DFT results

Calculations on Al3AsSb2 (P3m1) with r²SCAN+D3(BJ)-ATM (remark: doubtful) yield a ⟨ε_∞⟩ of 9.544 and a long-wavelength index of refraction (isotropic average) of 3.089.